Simulation summary

initially clean, siloxane-terminated α-quartz SiO$_2$(0001) surface after adsorption of 2.8 HF molecules per nm², 1.44 nm² cell
functional: r2SCAN+rVV10
remark: a rebuilt layer, which a real surface needn't reach; from a provisional projection
average F–Si ICOHP of added F bonded to 1 Si: -9.25 eV
average F–Si ICOBI of added F atoms coordinated to 1 Si: 0.69

monoclinic polymorph of ZrO$_2$ (space group P21/c), clamped to the polar phase's (101) plane at -1% biaxial strain, in its own lowest orientation
functional: r2SCAN+rVV10
remark: the monoclinic phase is strongly distorted
average Bader charge per Zr atom: 2.69 e
average Bader charge per O atom: -1.35 e

elementary step CHNC* → CH* + CN* on Ni-terminated δ-phase Ni$_2$Si(100) (b < a < c setting)
functional: harmonic transition-state theory on rev-vdW-DF2
remark: this method missed its lab check on barriers
decadic logarithm of the forward rate coefficient in s⁻¹ at 200 °C: 5.5
decadic logarithm of the forward rate coefficient in s⁻¹ at 300 °C: 6.9
decadic logarithm of the forward rate coefficient in s⁻¹ at 400 °C: 7.8
log10 of the reverse rate constant in s⁻¹ at 300 °C, per site at unit coverages: 2.0

amorphous In-Zn-O with In:Zn = 5:1, H atom (neighbours In at 1.87 Å (which has 4 O), In at 2.03 Å (5 O); nearest O at 2.63 and 2.63 Å) at interstitial H (charge -1; as H on metal; nearest metals In at 1.9 Å, In at 2.0 Å, In at 2.7 Å, In at 2.9 Å and In at 3.4 Å)
functional: HSE06 on r2SCAN geometries
remark: such values missed their lab check, which had only other elements; a learned potential made the glass; usually not the lowest form at this charge; includes a lasting rearrangement of the glass
nuclear quadrupole coupling constant C_Q of ²H: 0.050 MHz
EFG asymmetry parameter η: 0.37

Ir(CH$_2$CHCH$_2$)(CO)$_2$* → Ir(CH$_2$CHCH$_2$)(CO)* + CO* step on the Si-terminated IrSi(011) surface, indexed with b < a < c
functional: r2SCAN+rVV10//rev-vdW-DF2
remark: the same calculation in rev-vdW-DF2 missed its lab check; the barrier may be too low, as DFT didn't follow the whole path
E$_a$ from the adsorbed reactant: 0.76 eV

gaseous LaCl2(OiPr), name: dichloro(isopropoxo)lanthanum
functional: binary-encounter-Bethe (BEB) theory on Hartree-Fock orbitals with an ωB97M-V threshold
remark: not checked against measurements; Hartree-Fock's electronic state may differ from DFT's
total electron impact ionisation cross-section at 10 eV: 0.00419 Å²
total electron impact ionisation cross-section at 12 eV: 0.362 Å²
total electron impact ionisation cross-section at 15 eV: 2.78 Å²
total electron impact ionisation cross-section at 20 eV: 7.43 Å²
total electron impact ionisation cross-section at 30 eV: 13.7 Å²
total electron impact ionisation cross-section at 50 eV: 19.2 Å²

CHNC* dissociation into CH* and CN* on Ru(10$\bar{1}$1)
functional: optB88-vdW//rev-vdW-DF2
remark: not checked against measurements
reaction energy with each species adsorbed separately: -1.51 eV

NH$_2$/NH-terminated β-Si$_3$N$_4$(0001) (6.0 NH$_2$ nm⁻², 6.0 NH nm⁻²), band of the symmetric N-H stretch of weakly hydrogen-bonded NH2 bonded to Si (the higher in wavenumber of 2 such; 3 modes per cell) at the reacting site after the step N-H* + MoCl5 → N-MoCl4* + HCl, 1.5 nm² cell
functional: r2SCAN+rVV10
remark: not checked against measurements; the product may have lower forms
absolute IR intensity A per cell (E-field perpendicular to the surface): 29 km/mol

amorphous phase of InGaZnO$_4$ (3 K/ps quench), Zn atom (bonded to 4 O; 3.81 Å from the defect) at an O vacancy holding one H (charge -1; as H on metal; the missing O was bonded to 1 Ga and 2 Zn; nearest metals Ga at 1.8 Å, Zn at 2.0 Å, Zn at 2.7 Å, Ga at 3.0 Å and Ga at 3.3 Å)
functional: r²SCAN
remark: such values missed their lab check; a learned potential made the glass; metals trap two of the electrons, and in HSE06 such forms are almost never as stable as charge +1; includes a lasting rearrangement of the glass
⁶⁷Zn NMR quadrupolar coupling parameter C_Q: 29.8 MHz
EFG asymmetry parameter η: 0.48

reaction AlH2(acac)* → AlH(acac)* + H* on Ir(111), acac: acetylacetonate
functional: rev-vdW-DF2
remark: this method missed its lab check; a bond is so stretched that an adsorbate may be little more than its pieces
E$_a$ from the adsorbed reactant: 0.07 eV

a-Al$_2$O$_3$ with an OH site density of 7.2 sites/nm², reaction Si(nPr)Cl3 → SiC3H7Cl2* + Cl* (Si(nPr)Cl3 = trichloro(propyl)silane), 1.11 nm² cell
functional: ωB97M-V//r2SCAN+rVV10
remark: not checked against measurements; one patch of a glass that a learned potential made; other bonds change too; the slab has a lower form
ΔE$_{rxn}$ (separated reactants → adsorbed products, surface annealed): -1.61 eV

gaseous Rh(OH), name: hydroxorhodium
functional: B2GP-PLYP-D3(BJ)//ωB97X-D3(BJ)
remark: not checked against measurements; a ground state's spin is unsure; not a one-electron transition, so may not be a spectrum's first strong band
vertical electron detachment energy of the anion: 1.02 eV

bcc Mo(110)/Si (7.1 atoms/nm²)/bcc Mo(110) interface, listed from the bottom up, close-packed rows parallel
functional: r²SCAN
remark: an idealized interface; a lower structure may exist
silicon net Bader charge per unit area: -3.8 e/nm²

gaseous RuF3(NH2), name: amidotrifluororuthenium
functional: r2SCAN-D4//ωB97X-D3(BJ)
remark: not checked against measurements
vertical electron detachment energy of the anion: 3.21 eV

Sb-substituted TaSi$_2$(10$\bar{1}$2) (Si-terminated, one Si → Sb, site depth 4.2 Å)
functional: rev-vdW-DF2
signed vertical distance of Sb above the clean slab's top atoms: -4.09 angstrom
Sb offset from the lattice site: 0.07 angstrom
Sb–Ta NN distance: 2.70 angstrom
Sb–Si NN distance: 2.71 angstrom
atoms-in-molecules (AIM) charge of antimony: -0.35 e
maximal displacement magnitude among host atoms: 0.18 angstrom

diamond-cubic Ge (Fd-3m), N on Ge's site, at the measured lattice, charge 0, spin 1/2, about C3v symmetry, nucleus: Ge with 1 N at 2.12 Å and 3 Ge at 2.49 to 2.50 Å, with the most spin, mean of 3 alike
functional: PBEsol on HSE06 geometries
remark: probably depends on the cell's size; sensitive to the k-mesh; the isotropic part lacks core polarization
⁷³Ge Fermi contact hyperfine interaction: -45.3 MHz
⁷³Ge dipolar hyperfine constant T (A∥ = a$_{iso}$ + 2T): -2.20 MHz

gaseous (N,N'-diisopropylacetamidinato)copper dimer ([Cu(iPr-amd)]2), C atom (bonded to H, N and 2 C; one of 4 alike), isolated molecule
functional: HSE06 ΔSCF on r2SCAN+rVV10 geometries
remark: its lab check passed, but lacked some of these elements
C 1s photoelectron peak position on a vacuum-referenced binding-energy scale calibrated with one experimental line: 290.86 eV
C 1s core-level shift with respect to C bound to 4 H atoms in gaseous CH$_4$: 0.02 eV

Si(111) with 100% of its topmost atoms present as Si–H (one H each), band of the Si-H stretch of SiH bonded to three Si (the higher in wavenumber of 2 such; 2 modes per cell) at the reacting site after the step Si-H* + Hf(NEtMe)4 → Si-Hf(NEtMe)3* + HNEtMe, 1.2 nm² cell
functional: r2SCAN+rVV10
remark: the product may have lower forms
⟨d⟩ of the stretching bonds: 1.491 angstrom
Cartesian spring constant between the bonded atoms along the internuclear axis: 16.0 eV/Å²

C (Fd$\bar{3}$m, No. 227), in biaxial tension in (111), equal strains in the plane, free along its normal
functional: GGA-PBEsol
mean in-plane Cauchy stress at a biaxial strain of 0.8%: 9.85 GPa
mean in-plane Cauchy stress at a biaxial strain of 2%: 23.3 GPa
mean in-plane Cauchy stress at a biaxial strain of 4%: 42.5 GPa
mean in-plane Cauchy stress at a biaxial strain of 6%: 58.0 GPa
mean in-plane Cauchy stress at a biaxial strain of 8%: 70.4 GPa
mean in-plane Cauchy stress at a biaxial strain of 10%: 80.1 GPa

4H-SiC (P6$_3$mc, No. 186), silicon–carbon divacancy (v$_\text{Si}$–v$_\text{C}$), 4H polytype, charge 0, spin 1, on the hexagonal site of Si and the quasi-cubic site of C, about Cs symmetry, nucleus: Si with 4 C at 1.83 to 1.91 Å, 1.83 Å from the atom with the most spin, mean of 2 alike, the 3rd highest in isotropic coupling's size of 3 such
functional: r2SCAN on HSE06 geometries
remark: the ground state is unsure
net spin within the atom's Voronoi cell: 0.009 electrons

gaseous RuOI⁻, quintet, anion of: iodooxoruthenium
functional: ωB97X-D3(BJ)
interatomic distance d(Ru-O): 1.753 angstrom
interatomic distance d(Ru-I): 2.709 angstrom
θ(I–Ru–O): 180 °

nitrided Si(110)/SiO$_2$ stack, O atom (bonded to 2 Si at 1.62 to 1.63 Å with an angle of 133°; 1.6 Å from the defect's centre; 5.6 Å into the amorphous SiO2 from the interface) at a Si dangling bond (backed by three O) (charge 0; spin moment 1 μB; 6.1 Å into the amorphous SiO2 from the interface) in a stack
functional: HSE
remark: one small model of the interface
IAO-derived net atomic charge q(O) in the ground state: -0.91 e

NiAl (Pm$\bar{3}$m, No. 221), randomly distributed Ni_Al substitutional defects, 11.8 per 100 lattice sites, or 24% of the Al sites, atoms at rest, averaged over directions
functional: r2SCAN + Kubo-Greenwood on PBEsol geometries
remark: not checked against measurements; a cell changed shape, which a film might not allow
residual (zero-temperature) resistivity: 36.3 μΩ·cm
ρ$_{res}$/c (c = defect concentration): 3.1 μΩ cm per % of sites

As in place of N at the 180° domain wall on (10-10) in wurtzite AlN, the zigzag inversion boundary IDB*, charge 0, one defect per 93 Å² of wall, wall moving held flat
functional: LDA on r2SCAN+rVV10 geometries
remark: not checked against measurements
ΔE‡ of the domain-wall step through the defect, easier direction: 3.111 eV
energy barrier for the domain wall to step through the defect in the harder direction: 3.174 eV
overall energy barrier for the domain wall to pass the defect, easier direction: 3.253 eV
overall energy barrier for the domain wall to pass the defect, harder direction: 3.287 eV
barrier to domain-wall motion in the defect-free reference, same wall area: 2.976 eV

amorphous Ga-Zn oxide (Ga:Zn = 5:1), Ga atom (bonded to 5 O; to 4 O without the defect; 3.42 Å from the defect) at interstitial H (charge -1; as H on metal; nearest metals Ga at 1.6 Å, Ga at 2.1 Å, Ga at 3.0 Å, Ga at 3.1 Å and Zn at 3.3 Å)
functional: r²SCAN
remark: such values missed their lab check; a learned potential made the glass; usually not the lowest form at this charge; includes a lasting rearrangement of the glass
⁷¹Ga C_Q: 12.1 MHz
EFG asymmetry parameter η: 0.77

PdAl$_2$ (Fm$\bar{3}$m, No. 225), r2SCAN structure
functional: r²SCAN
Sharvin conductance per unit area through the (001) plane: 0.962 ×10¹⁵ S/m²
Sharvin conductance per unit area through the (110) plane: 0.923 ×10¹⁵ S/m²
Sharvin conductance per unit area through the (111) plane: 0.974 ×10¹⁵ S/m²

reaction Al(Me-amd)* → Al* + Me-amd* on Al-terminated RuAl(100), Me-amd: N,N'-dimethylacetamidinate
functional: optB88-vdW//rev-vdW-DF2
remark: this method puts whole depositions too far uphill
reaction energy with each species adsorbed separately: -0.07 eV

Al–Ge co-doped polar o-phase Hf$_{0.5}$Zr$_{0.5}$O$_2$ (Pca2_1) with Al on 6.25% and Ge on 3.12% of cation sites, compensated by vacancies on 1.56% of O sites, stress-free, one quasi-random Zr15Hf14Al2GeO63 cell, single domain, axis 1 the long one and 3 along the polarization as counted from fluorite
functional: r2SCAN+rVV10
remark: not checked against measurements
C$_{44}$: 73 GPa
C$_{55}$: 43 GPa
C$_{66}$: 94 GPa

gas-phase reaction Mn(iPr-amd)2 + H2O → Mn(OH)(iPr-amd) + HiPr-amd, iPr-amd: N,N'-diisopropylacetamidinato
functional: r2SCAN-D4//PBE0-D3(BJ)
remark: not checked against measurements
reaction enthalpy at 298 K: 48.2 kJ/mol

amorphous phase of In-Ga-Zn-O with 1:3:2 cation stoichiometry, Ga atom (bonded to 4 O; 3.89 Å from the defect) at an O vacancy (charge +2; the missing O was bonded to 2 Ga and 1 Zn; nearest metals Ga at 2.3 Å, Zn at 2.7 Å, Ga at 3.2 Å, Ga at 3.4 Å and Zn at 3.5 Å)
functional: HSE06 on r2SCAN geometries
remark: such values missed their lab check; a learned potential made the glass
⁷¹Ga C_Q: -25.7 MHz

amorphous Ga-Zn-O with Ga:Zn = 1:2, Zn atom (neighbours O at 1.94, 1.95, 2.01 and 2.09 Å; nearest metal Zn at 2.85 Å; 4.9 Å from the defect) at an O vacancy (charge +1; the missing O was bonded to 1 Ga and 2 Zn; nearest metals Ga at 1.9 Å, Zn at 2.2 Å, Zn at 2.3 Å, Zn at 3.3 Å and Zn at 3.4 Å)
functional: HSE06 on r2SCAN geometries
remark: a learned potential made the glass; this form is never the stable one in HSE06
s-orbital spin population in the atom's PAW sphere: 0.003 electrons
spin-up minus spin-down p occupancy of the atom's PAW sphere: 0.003 electrons
d-orbital spin population in the atom's PAW sphere: 0.001 electrons

Co (P6$_3$/mmc, No. 194), cleavage along a (0001) plane doped with Ru at Co sites, 4.78 Ru per nm² or 1 per 4 primitive cells of the plane, neutral cell, cut between atomic planes 1.98 Å apart
functional: r2SCAN+rVV10 on rescaled PBEsol geometries
remark: not checked against measurements
relaxed W$_{sep}$ (total for the two surfaces): 5.03 J m-2